DFT results

1. SnGe5S3Se3, sheet: DFT (PBE) mixing energy relative to isostructural Sn2SSe and Ge2SSe sheets -3.177 meV/atom